Calculated properties

Q: What does r²SCAN give for tetragonal V2AuAl in I4/mmm?
A: The first (lowest) plasmon energy is 16.19 eV and the hyperbolic window width is 0.00 eV.

Q: What does r2SCAN with spin–orbit coupling give for cubic TiCoNiCu in F-43m?
A: The magnetocrystalline anisotropy energy per unit volume is -0.42 MJ/m³ and the magnetocrystalline anisotropy energy is -0.12 meV per magnetic atom.

Task: estimate the DD-RSH-CAM result for O vacancy in Ca4Si2O7F2 in P21/c (site 4e at 0.3 0.54 0.84).
Answer: transition level (+2/0) above Ev 5.78 eV and transition level (+2/0) below Ec 3.14 eV

Q: What does r²SCAN give for ScIr2SiB in I4mm?
A: The unsigned quadrupole coupling constant (QCC) of Ir is 226 MHz, the highest pure quadrupole resonance frequency of iridium is 117 MHz and the electric field gradient Vzz at B is -0.02 ×10²¹ V/m².

Task: estimate the r2SCAN+U result for monoclinic BaYCr2O8 in C2.
Answer: formation energy per atom -2.56 eV per atom

Task: estimate the r2SCAN with HSE06 band edges result for antisite niobium on the scandium sublattice in orthorhombic ScNbO4 in Pnc2 (growth conditions giving the lowest defect formation energy).
Answer: formation energy with the Fermi level at midgap -2.48 eV

Task: estimate the r2SCAN+rVV10 result for Ca(001) on TiN(001) (rock salt structure).
Answer: angle of contact 20 deg

Task: estimate the r²SCAN result for cubic CoPt6Cu in Fm-3m.
Answer: electric field gradient Vzz at Pt -5.27 ×10²¹ V/m² and Pt-site field-gradient asymmetry parameter 0.61

Q: What does G0W0 from HSE06 give for 2-MnP4 (with r2SCAN cell and atomic positions)?
A: The theoretical band gap is 1.11 eV.
As measured, MnP4 (monoclinic 8-layer (8L), C2/c) has a band gap of 0.28 eV (single crystal, thermal gap, twice the resistivity activation energy, resistivity vs temperature).

Q: What does HSE06 with spin–orbit coupling give for monoclinic ordered GeTe0.8Se0.2 in C2/m?
A: The intrinsic Seebeck coefficient at 900 K is 88 uV/K.

Task: estimate the r²SCAN result for rhombohedral SrIrZnGa in R3m.
Answer: unsigned quadrupole coupling constant (QCC) of Ir 424 MHz and highest pure quadrupole resonance frequency of iridium 212 MHz

Q: What does r2SCAN+U give for orthorhombic LaFe12O19 in Cmcm?
A: The electric field gradient Vzz at La is -9.90 ×10²¹ V/m², the La-site field-gradient asymmetry parameter is 0.75, the unsigned quadrupole coupling constant (QCC) of La is 49.3 MHz and the highest pure quadrupole resonance frequency of lanthanum is 9.93 MHz.

Q: What does DD-RSH-CAM give for an oxygen vacancy in orthorhombic Au2(SeO3)2(SeO4) in Cmc2_1 (Wyckoff position 4a (0, 0.29, 0.81)) (remark: further charges may be stable)?
A: The transition level (+2/0) above Ev is 1.66 eV and the transition level (+2/0) below Ec is 2.32 eV.

Task: estimate the r2SCAN with spin–orbit coupling result for Fe5Co6Rh in Cmmm.
Answer: local orbital moment on Rh for spin quantisation along the a axis 0.098 Bohr magnetons and rhodium orbital moment m_orb for S ∥ c 0.083 Bohr magnetons

Q: What does r2SCAN with spin–orbit coupling give for HfMnGa5 in P4/mmm?
A: The manganese orbital moment m_orb for S ∥ c is 0.023 Bohr magnetons and the local orbital moment on Mn for spin quantisation along the a axis is 0.038 Bohr magnetons.

Task: estimate the r²SCAN result for orthorhombic MnRh2Al8 in Immm.
Answer: AFM–PM transition temperature TN 188 K, magnetic transition temperature (MFA) 279 K, asymptotic Curie temperature 113 K, magnon energy bandwidth 105 meV and highest magnon speed 42 km s⁻¹

Q: What does HSE06 with spin–orbit coupling give for conduction electrons in tetragonal Ba4SrSn5O15 in P4/mmm?
A: The S (600 K, doping 1e+18 cm⁻³) is -383 uV/K, the S (600 K, doping 1e+19 cm⁻³) is -194 uV/K and the S (600 K, doping 1e+20 cm⁻³) is -52 uV/K.

Q: What does HSE06 with spin–orbit coupling give for Al0.875Ga0.125As0.75Sb0.25/Al0.625Ga0.375P0.5Sb0.5 on InP(001) (remark: the electron barrier from the first layer into the second and hole barrier from the first layer into the second missed their lab checks)?
A: The conduction band offset Ec(Al0.625Ga0.375P0.5Sb0.5) − Ec(Al0.875Ga0.125As0.75Sb0.25) is 0.047 eV.

Task: estimate the r2SCAN with spin–orbit coupling result for monoclinic TiNb2O7 in Cm (remark: The holes are so heavy that they may hop rather than move in bands, which the calculation assumes).
Answer: equilibrium electron-hole pair density of the undoped crystal at 900 K 3e+15 per cm³

Task: estimate the HSE06 with spin–orbit coupling result for holes in MgS in R3m.
Answer: maximum PF/τ at 300 K 11 ×10¹⁰ W/(m K² s), maximum PF/τ at 600 K 32 ×10¹⁰ W/(m K² s) and maximum PF/τ at 900 K 51 ×10¹⁰ W/(m K² s)

Task: estimate the r2SCAN+rVV10 result for the zinc germanium phosphide (101)/copper aluminum diselenide (101) interface, coincidence cell 2 (remark: this method missed its lab check).
Answer: valence band offset Ev(ZnGeP2) − Ev(CuAlSe2) 0.01 eV and conduction band offset Ec(ZnGeP2) − Ec(CuAlSe2) -0.11 eV

Q: What does r²SCAN give for non-crystalline Co75B19C6 (remark: a learned potential made the glass)?
A: The elastic modulus (E) is 163.586 GPa.

Task: estimate the r2SCAN shifted to the HSE06 gap result for trigonal Na2PtC2 in P-3m1.
Answer: direct optical absorption onset E_onset at 10 μm⁻¹ 1.51 eV and α_dir(589 nm) 19 per μm

Task: estimate the r2SCAN with spin–orbit coupling result for tetragonal ScV2Pd9 in P4/mmm.
Answer: vanadium orbital moment m_orb for S ∥ c 0.002 Bohr magnetons and local orbital moment on V for spin quantisation along the a axis 0.004 Bohr magnetons

Q: What does r2SCAN with HSE06 band edges give for antisite silicon on the nitrogen sublattice in gamma-Si3N4 (growth conditions giving the lowest defect formation energy)?
A: The formation energy (charge +3, Fermi level at VBM) is 0.52 eV.

Q: What does HSE06 with spin–orbit coupling give for rhombohedral CdO in R3m?
A: The undoped Seebeck coefficient at 600 K in the density-of-states scattering model is -853 uV/K and the undoped Seebeck coefficient at 900 K in the density-of-states scattering model is -554 uV/K.

Q: What does r²SCAN give for monoclinic RbLu(SO4)2 in P2/c (at T = 300 K)?
A: The heat-capacity-weighted anharmonic phonon linewidth as a percentage of frequency is 2.6.

Task: estimate the r2SCAN with spin–orbit coupling result for Ca3GaAs3 in Pnma (remark: The undoped crystal's own electrons and holes change the coefficient by 10 μV/K or more up to 10¹⁹ per cm³ at 900 K, and the second set's often at heavier doping and lower temperature too. Those values hang on the gap, and on giving electrons and holes the same relaxation time. r2SCAN usually makes a gap too narrow. HSE06 gives these bands a gap of 0.95 eV).
Answer: conductivity-to-relaxation-time ratio (undoped, a direction, 300 K) 1.6e-06 ×10¹⁸ per Ω m s, conductivity-to-relaxation-time ratio (undoped, b direction, 300 K) 6.8e-06 ×10¹⁸ per Ω m s and relaxation-time-normalized electrical conductivity of the undoped crystal parallel to the c axis at 300 K 1.2e-06 ×10¹⁸ per Ω m s

Task: estimate the r2SCAN with spin–orbit coupling result for tetragonal CrRh4ZnGa2 in P4/mmm.
Answer: magnetocrystalline anisotropy energy per unit volume 0.30 MJ/m³ and magnetocrystalline anisotropy energy 0.20 meV per magnetic atom

Task: estimate the HSE result for a random mixed crystal of CuAl0.75Fe0.25S2 in I-42d.
Answer: theoretical band gap 1.75 eV

Task: estimate the r2SCAN with spin–orbit coupling result for LaFeO2(O2) in P-1.
Answer: orbital contribution to the Fe magnetic moment with spins oriented along [0.34 1 0.10] 0.007 Bohr magnetons and orbital contribution to the Fe magnetic moment with spins oriented along [−0.39 −0.37 1] 0.055 Bohr magnetons

Task: estimate the r2SCAN with spin–orbit coupling result for FeVO4-II.
Answer: magnetocrystalline anisotropy energy per unit volume 0.0020 MJ/m³ and magnetocrystalline anisotropy energy 0.0009 meV per magnetic atom